Simulation summary

- the reaction Ru(hfac)2(CO)2* → Ru(hfac)2(CO)* + CO* on Ru(0001) precovered with 13.2 Al per nm², 1.59 nm² cell, hfac: hexafluoroacetylacetonate: harmonic transition-state theory on optB88-vdW//rev-vdW-DF2 (remark: the same calculation in rev-vdW-DF2 missed its lab check on clean surfaces' barriers; the surface itself rearranges; the search may have missed a lower arrangement of the layer; may be too fast, as any rise to the separated fragments isn't counted) base-10 logarithm of the reactive sticking coefficient at 300 °C 0.0
- In-Ga-O in the amorphous phase (In:Ga at. ratio 1:5), O atom (bonded to 3 Ga at 1.85 to 2.10 Å) (the higher in coupling of 2 such), melt-quench model no. 6, without defects: r2SCAN with semicore states (remark: such values missed their lab check; a learned potential made the glass) C_Q(¹⁷O) 4.43 MHz
- ordered Hf0.5Zr0.5O2 (Pc, #7), yttrium-lanthanum pair (Y(Hf)–La(Hf)), polar orthorhombic phase, Hf and Zr in alternate (001) planes, charge -1, spin 1/2, about C1 symmetry, nucleus: Hf with 7 O at 2.05 to 2.19 Å, 3.12 Å from the atom with the most spin: r2SCAN on HSE06 geometries (remark: this charge is never the stable one) net unpaired spin inside the atomic Voronoi polyhedron -0.006 electrons
- monoclinic HfO2 (P21/c), Sn on Hf's site next to Y on Hf's site, in its lowest form at each charge: HSE (remark: not checked against measurements) donor level (0/+) above E_v 0.28 eV, pressure coefficient of ε(+1/0) − E_V -6 meV/GPa, pressure dependence of the (+1/0) level depth below E_C, d(E_C − E_T)/dP 7 meV/GPa
- α-quartz SiO2 (P3221, #154), germanium-carbon pair (Ge(Si)–C(Si)), overall spin moment 1 μB when the defect charge is +1, 0 μB when it is 0: r²SCAN (remark: from an extrapolated curve; such values missed their lab check) Franck–Condon energy E_FC in final charge state +1, from the ground-state geometry of initial charge state 0 1.59 eV
- β-Si3N4(0001) with 6.0 OH and 6.0 NH per nm², after adsorbing 1.3 HF per nm², 1.50 nm^2 surface supercell: r2SCAN+rVV10 (remark: a rebuilt layer, which a real surface needn't reach; the starting surface has a lower form) q_Si from Bader analysis before modification, averaged over surface Si that will bond to 1 added F 3.22 e, average Bader charge on surface Si atoms with 1 added F, after surface modification 3.26 e, mean d(Si–N) of intact back bonds, pre-modification, surface Si receiving 1 added F 1.735 Å, final mean length of surviving Si–N back bonds at surface Si coordinated by 1 added F 1.709 Å
- aqueous SnF3-OSn(OH)3 + HF reaction (Sn–O cleavage, SnO2 cluster model), pathway with the entering group first bound to the metal, at 1 M etchant with 3 more explicit waters: r2SCAN-D4/SMD//B3LYP-D4 (remark: this method missed its lab check; the change with temperature is unreliable; the metal has fewer neighbors than in many solids, so may react far more easily than its film; the metal may hold too few waters; ωB97M-V's barriers on metals are below measured ones; forms with a further bridge, which can be much lower, were left out) log10 k (Eyring, per bond, k in s⁻¹, 80 °C, 1 M etchant) 2.4
- ZrSi2 (Cmcm, #63), rhenium atom occupying a zirconium lattice site: r²SCAN QTAIM atomic charge q(Re) -0.42 e, μ(Re) 0 Bohr magnetons, V_rel -8.5 Å³, nearest Re–Si separation 2.55 Å
- a-InGaZnO (In:Ga:Zn = 1:4:1), O atom (bonded to 2 In and 1 Ga; 3.22 Å from the defect) at an O vacancy with one H 2.6 Å away (charge -1; as H on metal; the missing O was bonded to 1 In and 2 Ga; the metals nearest to the vacant site are Ga at 1.4 Å, In at 1.9 Å, Ga at 2.1 Å, Zn at 3.1 Å and Ga at 3.4 Å): r²SCAN (remark: not checked against measurements; a learned potential made the glass; metals trap two of the electrons, and in HSE06 such forms are almost never as stable as charge +1; without the cell's charged background, about 0.2 eV higher per unit of positive charge; with the core hole its sign may differ) initial-state contribution to the O 1s binding energy shift from the average over O atoms in the defect-free film -0.22 eV, initial-state O 1s core-level binding energy shift relative to the same atom in the defect-free structure -0.04 eV
- dangling bond on a Si atom bonded to three Si, with added SH, near the interface of HfSiO4 on Si(001), 0.6 Å deep in Si, interface 2, bottom Si(001)/HfSiO4 interface: HSE (remark: one site in one model; the site was built around H, so may be tight; a lower structure may be missing; its depth differs with its charge; not checked against measurements) passivation reaction energy (negative if exothermic) exchanging atoms with orthorhombic S8 and H2 molecules (Fermi level at mid-gap of Si) -1.56 eV, H2S passivation energy E_pass with 1/2 H2 evolved (E_F = E_v + E_g/2 of Si, exothermic if negative) -1.13 eV
- CdTe:Na (F-43m, N_Na = 9.0×10²⁰ cm⁻³, 6.25% of Cd sites), without spin-orbit coupling, r2SCAN+rVV10 cell size and shape kept as before doping, periodically spaced neutral dopants: r²SCAN (remark: the same calculation in HSE06 missed its lab check) calculated band gap change of the undoped host at the same hole concentration in a jellium background 0.028 eV, shift of the absorption edge to higher energy in the dopant-free host with the same number of holes in jellium 0.413 eV, conductivity effective mass of the undoped host with an equal hole concentration in jellium 0.644 m_0, unscreened ħω_p (undoped host, same hole concentration in jellium) 1.39 eV
- Si–Si bond-breaking reaction between OH⁻ and SiF3-Si(SiH3)(GeH3)2, a cluster model for SiGe, in water, 3 additional explicit H₂O, etchant at 1 mol L⁻¹, associative reaction path: ωB97M-V/SMD//B3LYP-D4 (remark: this method missed its lab check; the change with temperature is unreliable) effective activation Gibbs energy at 80 °C (maximum rise above the lowest preceding minimum, reactants included) 50.2 kJ/mol, log10 k (Eyring, per bond, k in s⁻¹, 80 °C, 1 M etchant) 5.4